Computed values

At the HSE06-D3//r²SCAN+rVV10 level, adsorbed N₂ on a fluorinated monoclinic ZrO₂ (-111) surface carrying 18.0 F atoms per nm² (adsorbed without dissociation, 0.75/nm²) (remark: not checked against measurements; the surface is metastable, as it has a lower form) shows an adsorption energy E_ads (negative = exothermic) of -0.22 eV. At the rev-vdW-DF2//r²SCAN+rVV10 level, SiH2(NHtBu)2 adsorbed on bare α-quartz SiO2(0001), closed by siloxane bridges (adsorbed without dissociation, 0.70/nm²) (remark: not checked against measurements) shows an adsorption energy E_ads (negative = exothermic) of -0.52 eV. According to HSE06-D3//r²SCAN+rVV10, BuOH adsorbed on amorphous Si2N2O with 1.7 NH2, 3.4 OH and 3.4 NH per nm² (adsorbed without dissociation, 0.85/nm²) (remark: not checked against measurements; one small patch, and a learned potential made the glass; the surface is metastable, as it has a lower form) has an adsorption energy E_ads (negative = exothermic) of -1.11 eV. At the RPBE//rev-vdW-DF2 level, MoOCl2 adsorbed on Mo(110) precovered with 6.2 O per nm² (1.12 nm² cell) (remark: the same calculation in rev-vdW-DF2 missed its lab check on clean surfaces; the layer rearranges into a higher form than its reference, and a lower one may exist; an adsorbed state may be short-lived) shows an E_ads (negative if bound) of -1.97 eV and a shift in adsorption energy vs. the clean surface (positive if weaker) of 1.35 eV. At the HSE06-D3//r²SCAN+rVV10 level, SiMe3(NMe2) adsorbed on bare Si0.5Ge0.5(100), with buckled dimers (p(2×2)) (adsorbed without dissociation, 0.82/nm²) (remark: the same calculation in r2SCAN+rVV10 missed its lab check; one random arrangement of the alloy) shows an adsorption energy E_ads (negative = exothermic) of -1.80 eV. At the ωB97M-V//r²SCAN+rVV10 level, NH₃ adsorption on Si(100)-2×1 with a single F on each atom of every dimer (adsorbed without dissociation, 0.85/nm²) (remark: not checked against measurements) shows an adsorption energy E_ads (negative = exothermic) of -0.61 eV. At the r²SCAN+rVV10 level, ZnMe2 adsorbed on a free monolayer of MoS2 (adsorbed without dissociation, 0.72/nm²) (remark: not checked against measurements) shows an adsorption energy E_ads (negative = exothermic) of -0.35 eV. At the r²SCAN+rVV10//rev-vdW-DF2 level, Ni(tmeda)Cl2 adsorbed on Al/Ni-terminated NiAl(110) precovered with 6.1 Cl per nm² (1.64 nm² cell, tmeda: tetramethylethylenediamine) (remark: the same calculation in rev-vdW-DF2 missed its lab check on clean surfaces; the search may have missed a lower arrangement of the layer; may be bound too weakly, as this method favours another spin) shows an E_ads (negative if bound) of -1.47 eV and a shift in adsorption energy vs. the clean surface (positive if weaker) of -0.03 eV. According to r²SCAN+rVV10, HCHO adsorbed on Ru(0001), with a full layer of H in fcc hollows (coverage 0.99 per nm², intact) (remark: not checked against measurements; at best metastable, as a reacted form is lower in r2SCAN+rVV10) has an adsorption energy E_ads (negative = exothermic) of -0.24 eV. According to RPBE, HI adsorbate on a clean CoSi₂(111) substrate ending in a Si/Co/Si trilayer (adsorbed without dissociation, 0.91/nm²) (remark: not checked against measurements; at best metastable, as a reacted form is lower in r2SCAN+rVV10) has an adsorption energy E_ads (negative = exothermic) of 0.16 eV. At the ωB97M-V//r²SCAN+rVV10 level, adsorbed HfCl₄ on a hydroxylated rutile SnO₂(110) slab with 4.7 terminal OH and 4.7 bridging OH per square nanometre (adsorbed without dissociation, 0.78/nm²) (remark: not checked against measurements; depends on the slab's thickness) shows an adsorption energy E_ads (negative = exothermic) of -2.15 eV. According to optB88-vdW//rev-vdW-DF2, Al(C2H5)3 adsorbed on Al-terminated RuAl(100) precovered with 2.5 acac per nm² (1.61 nm² cell, acac: acetylacetonate) (remark: the same calculation in rev-vdW-DF2 missed its lab check on clean surfaces) has an E_ads (negative if bound) of -1.35 eV. At the rev-vdW-DF2 level, the clean Co(0001) surface with adsorbed ethanol (adsorbed without dissociation, 1.19/nm²) (remark: the same calculation in r2SCAN+rVV10 missed its lab check) shows an adsorption energy E_ads (negative = exothermic) of -0.63 eV. According to RPBE-D3//r²SCAN+rVV10, atomic O adsorbed on bare InP(110) (coverage 0.68 per nm²) (remark: the same calculation in r2SCAN+rVV10 missed its lab check) has an adsorption energy E_ads (negative = exothermic) of -4.58 eV and an E_ad referenced to 0.5 O₂ of -1.68 eV. At the HSE06-D3//r²SCAN+rVV10 level, atomic N adsorbed on fluorinated wurtzite ZnO(10-10), with 11.9 F per nm² (at an adsorbate coverage of 0.75 per square nanometre) (remark: not checked against measurements; the surface is metastable, as it has a lower form; a bond of the surface opens) shows an adsorption energy E_ads (negative = exothermic) of -1.63 eV and an E_ad referenced to 0.5 N₂ of 3.27 eV. At the rev-vdW-DF2 level, SiH₄ adsorbed on Ru/Si-terminated CsCl-type RuSi(110) (remark: this method missed its lab check; some starts fell apart, so it may be short-lived) shows an E_ads (negative if bound) of -1.57 eV. According to RPBE-D3//r²SCAN+rVV10, trimethyl(pyrrolidino)silane adsorbed on amorphous Si3N4 with 4.3 NH2 and 4.3 NH per nm² (coverage 0.86 per nm², intact) (remark: not checked against measurements; one small patch, and a learned potential made the glass; the surface is metastable, as it has a lower form) has an adsorption energy E_ads (negative = exothermic) of -0.85 eV. At the RPBE-D3//r²SCAN+rVV10 level, Si₂Cl₆ adsorbed on amorphous Al₂O₃ with 7.2 F per nm² (adsorbed without dissociation, 0.90/nm²) (remark: not checked against measurements; one small patch, and a learned potential made the glass; the surface is metastable, as it has a lower form) shows an adsorption energy E_ads (negative = exothermic) of -0.65 eV. At the optB88-vdW//rev-vdW-DF2 level, the cyclic adsorbate cyclo[CH₂CH₂CH₂CH₂CH₂CH₂CHCH] on a Pt(111) slab (remark: the same calculation in rev-vdW-DF2 missed its lab check) shows an E_ads (negative if bound) of -1.83 eV and a formation energy w.r.t. CH₄(g) + H₂(g) of 4.99 eV. At the RPBE-D3//r²SCAN+rVV10 level, adsorbed NH₃ on clean anatase-TiO₂(001) (adsorbed without dissociation, 0.78/nm²) (remark: the real surface's reconstruction is left out; a bond of the surface opens) shows an adsorption energy E_ads (negative = exothermic) of -1.59 eV. At the HSE06-D3//r²SCAN+rVV10 level, SiH3(NMe2) adsorbed on fluorinated bixbyite In2O3(111), with 3.4 bridging F per nm² (adsorbed without dissociation, 0.56/nm²) (remark: not checked against measurements; at best metastable, as a reacted form is lower in r2SCAN+rVV10; a bond of the surface opens) shows an adsorption energy E_ads (negative = exothermic) of -1.35 eV. According to r²SCAN+rVV10//rev-vdW-DF2, SiCl₃I adsorbed on the Ni/Si-terminated NiSi(111) surface (remark: the same calculation in rev-vdW-DF2 missed its lab check) has an E_ads (negative if bound) of -0.61 eV and an E_form using HCl, SiH₄, HI and H₂ gases as references of -3.75 eV. According to r²SCAN+rVV10//rev-vdW-DF2, CO2 adsorbed on Cu(111) (remark: the same calculation in rev-vdW-DF2 missed its lab check) has an E_ads (negative if bound) of -0.21 eV and a ΔE_form with H₂O, CH₄ and H₂ gases as the energy reference of 2.11 eV. According to r²SCAN+rVV10//rev-vdW-DF2, CO on O-precovered Rh(111) (7.9 O/nm²) (1.01 nm² surface supercell) (remark: the same calculation in rev-vdW-DF2 missed its lab check on clean surfaces; the layer rearranges into a higher form than its reference, and a lower one may exist; the search may have missed a lower arrangement of the layer; the slab's lower magnetic state isn't used) has an E_ads (negative if bound) of -1.60 eV and a shift in adsorption energy vs. the clean surface (positive if weaker) of 0.70 eV.